Computed values

We ran RPBE on an isolated Pt adatom at a close-packed step edge of V(110) (remark: the same calculation in r2SCAN+rVV10 missed its lab check on barriers) and found that its hopping barrier along the step's foot is 0.421 eV, its Ehrlich-Schwoebel barrier by a hop (descent saddle less terrace saddle) is 0.875 eV and its Ehrlich-Schwoebel barrier by exchange (descent saddle less terrace saddle) is 0.073 eV. When the isolated Fe adatom on Zn(0001) at an A step (square microfacet) is calculated with r2SCAN+rVV10 (remark: this method missed its lab check on barriers; the adatom is metastable, as it's lower once it enters or rearranges the surface; it may sink or react before it hops), the hopping barrier along the step's foot is 0.104 eV, the Ehrlich-Schwoebel barrier by a hop (descent saddle less terrace saddle) is 0.160 eV and the Ehrlich-Schwoebel barrier by exchange (descent saddle less terrace saddle) is 0.009 eV. We ran r2SCAN+rVV10 on an isolated titanium adatom at a B step on Ti(0001) (remark: this method missed its lab check on barriers; functionals disagree on its spin) and found that its hopping barrier along the step's foot is 0.140 eV, its barrier for descending the step by a hop, from its upper edge is 1.252 eV and its barrier for descending the step by exchange, from its upper edge is 0.470 eV.